[r2SCANh] C2 F21 Hf6 N4 Rb1 (space group C2/m): high-frequency dielectric constant ε∞ = 2.41, minimum optical phonon frequency at q = 0 = 18 cm^-1, frequency of the highest optical mode at the Γ point (LO–TO splitting included) = 2314 cm^-1
[r²SCAN] Zn2SiO4 (space group I-42m): high-frequency dielectric constant ε∞ = 3.03, minimum optical phonon frequency at q = 0 = 144 cm^-1, frequency of the highest optical mode at the Γ point (LO–TO splitting included) = 1000 cm^-1, mean polar phonon frequency = 271 cm^-1
[r²SCAN] Na1 P1 Sr1 (space group P-62m): high-frequency dielectric constant ε∞ = 6.71
[r²SCAN] Cd2 Hf7 O16 (space group R-3): high-frequency dielectric constant ε∞ = 4.50, minimum optical phonon frequency at q = 0 = 54 cm^-1, frequency of the highest optical mode at the Γ point (LO–TO splitting included) = 787 cm^-1, mean polar phonon frequency = 103 cm^-1
[r²SCAN] O9 Y2 Zr3 (space group P-1): high-frequency dielectric constant ε∞ = 4.50, minimum optical phonon frequency at q = 0 = 84 cm^-1, frequency of the highest optical mode at the Γ point (LO–TO splitting included) = 776 cm^-1, mean polar phonon frequency = 172 cm^-1
[r²SCAN] La1 O3 Tl1 (space group Pnma): high-frequency dielectric constant ε∞ = 5.52, minimum optical phonon frequency at q = 0 = 33 cm^-1, frequency of the highest optical mode at the Γ point (LO–TO splitting included) = 552 cm^-1
[r²SCAN] clinopyroxene-type LiVO3: high-frequency dielectric constant ε∞ = 3.66, minimum optical phonon frequency at q = 0 = -36 cm^-1, frequency of the highest optical mode at the Γ point (LO–TO splitting included) = 1040 cm^-1
[r2SCANh] Cs1 Ge1 Lu1 O4 (space group Pna21): high-frequency dielectric constant ε∞ = 2.65, minimum optical phonon frequency at q = 0 = -59 cm^-1, frequency of the highest optical mode at the Γ point (LO–TO splitting included) = 933 cm^-1